Computed values

We ran ωB97M-V/C-PCM//B3LYP-D4 on the wet-etch step in which water, with the help of NH3(aq), cleaves the B-O bond of B(OH)F-OSi(OH)3 (model cluster for borosilicate glass) (3 further explicit waters, etchant at 1 mol/L, associative path) (remark: this method missed its lab check) and found that its free energy of the pre-reaction complex with respect to the isolated reactants at 25 °C is 22.6 kJ/mol, its first transition-state free energy referenced to the reactants at infinite separation (boron–oxygen bond formation, 25 °C) is 29.1 kJ/mol, its relative Gibbs energy of intermediate 1 (adduct, 25 °C, separated reactants = 0) is 11.3 kJ/mol, its G_rel of intermediate 2 (adduct, 25 °C, reference: reactants at infinite separation) is -27.4 kJ/mol, its G(TS3, B-O breaking) − ΣG(isolated reactants) at 25 °C is 30.6 kJ/mol and its ΔG of the product complex vs. separated reactants (25 °C) is 7.0 kJ/mol.
When the wet-etch step in which H3PO4 in water breaks the Al-N bond of the AlN cluster model Al(OH)F(H2O)-NHAl(OH)2(H2O) (3 further explicit waters, etchant at 1 mol/L, a path on which the metal first binds the new group) is calculated with r2SCAN-D4/SMD//B3LYP-D4 (remark: this method missed its lab check; includes the metal's uptake of water; the metal may hold too few waters; forms with a further bridge, which can be much lower, were left out), the free energy of the pre-reaction complex with respect to the isolated reactants at 25 °C is -40.5 kJ/mol, the first transition-state free energy referenced to the reactants at infinite separation (aluminum–oxygen bond formation, 25 °C) is -22.1 kJ/mol, the Gibbs free energy of the intermediate (bond intact, new non-water ligand on the metal) relative to the separated reactants at 25 °C is -79.9 kJ/mol and the ΔG of the product complex vs. separated reactants (25 °C) is -124.8 kJ/mol.
We ran ωB97M-V/SMD//B3LYP-D4 on H3O⁺-assisted cleavage of the Mo–N bond in MoO2(OH)-NHMoO2OH (a model cluster for the oxidized molybdenum nitride surface) by HF in water (3 further explicit waters, etchant at 1 mol/L, its parts already together, a path on which the metal first binds the new group) (remark: this method missed its lab check; includes the metal's uptake of water; the metal may hold too few waters; forms with a further bridge, which can be much lower, were left out) and found that its free energy of the pre-reaction complex with respect to the isolated reactants at 25 °C is -22.0 kJ/mol, its first transition-state free energy with respect to infinitely separated reactants (molybdenum–fluorine bond formation and hydrogen transfer, 25 °C) is 6.2 kJ/mol, its Gibbs free energy of the intermediate (bond intact, new non-water ligand on the metal) relative to the separated reactants at 25 °C is -56.3 kJ/mol, its ΔG of TS2 vs. separated reactants (Mo–N cleavage, 25 °C) is -20.7 kJ/mol and its ΔG of the product complex vs. separated reactants (25 °C) is -111.0 kJ/mol.
We ran PBE0-D3(BJ)/SMD//B3LYP-D4 on the aqueous oxidation of the Ge-Ge bond of Ge(GeH3)(OH)F-GeH3 (a cluster model of germanium) by HO2⁻ (3 further explicit waters, etchant at 1 mol/L, multistep oxidation) (remark: this method missed its lab check) and found that its free energy of the pre-reaction complex with respect to the isolated reactants at 25 °C is -4.7 kJ/mol, its first transition-state free energy referenced to the reactants at infinite separation (germanium–oxygen bond formation, 25 °C) is 19.5 kJ/mol, its free energy ΔG of the reaction intermediate referenced to infinitely separated reactants (adduct, 25 °C) is -8.7 kJ/mol, its G(TS2) − G(separated reactants) at 25 °C (TS2: Ge–O formation, Ge–Ge and O–O cleavage) is 46.5 kJ/mol and its ΔG of the product complex vs. separated reactants (25 °C) is -369.7 kJ/mol.